Computed values

## second intermediate in the aqueous cleavage of the Ge-Ge bond of Ge(GeH3)(OH)F-GeH3 (a cluster model of germanium) by water, 3 further explicit waters, in pure water, associative path; at this point: with the bond broken and a new group on the center
ωB97M-V/SMD//B3LYP-D4 results
central Ge atomic charge (IAO): 1.38 e
IAO charge q(Ge) of the leaving atom: -0.32 e

## second intermediate in the aqueous oxidation of the Ge-Si bond of Ge(OH)3-SiH3 (a cluster model of SiGe) by H2O2 with HF, 3 further explicit waters, etchant at 1 mol/L, its parts already together, multistep oxidation; at this point: with the bond broken and nothing in its place
ωB97M-V/SMD//B3LYP-D4 results
central Ge atomic charge (IAO): 0.80 e
IAO charge q(Si) of the leaving atom: 1.07 e

## the intermediate in the aqueous oxidation of the Ge-Si bond of Ge(OH)3-SiH3 (a cluster model of SiGe) by H2SO5, 3 further explicit waters, etchant at 1 mol/L, its parts already together, multistep oxidation; at this point: with the bond broken and nothing in its place
ωB97M-V/SMD//B3LYP-D4 results
central Ge atomic charge (IAO): 0.92 e
IAO charge q(Si) of the leaving atom: 1.00 e

## 2nd intermediate in Ge-Si cleavage with OH⁻(aq) as the etching species and the Ge(SiH3)(OH)2-SiH3 cluster standing in for SiGe, 2 further explicit waters, etchant at 1 mol/L, associative path; at this point: with the bond broken and a new group on the center
ωB97M-V/SMD//B3LYP-D4 results
central Ge atomic charge (IAO): 1.33 e
IAO charge q(Si) of the leaving atom: -0.29 e

## third transition state in the aqueous cleavage of the Ge-Ge bond of Ge(GeH3)2(OH)-GeH3 (a cluster model of germanium) by NH2O⁻, 3 further explicit waters, etchant at 1 mol/L, associative path; at this point: H transfer
ωB97M-V/SMD//B3LYP-D4 results
central Ge atomic charge (IAO): 0.89 e
IAO charge q(Ge) of the leaving atom: -0.06 e

## second transition state in the aqueous cleavage of the Ge-Ge bond of GeH(OH)2-GeH3 (a cluster model of germanium) by acid hydrolysis with H3O⁺, 3 further explicit waters, etchant at 1 mol/L, direct path with no adduct; at this point: 2 H transfers
ωB97M-V/SMD//B3LYP-D4 results
central Ge atomic charge (IAO): 1.53 e
IAO charge q(Ge) of the leaving atom: -0.30 e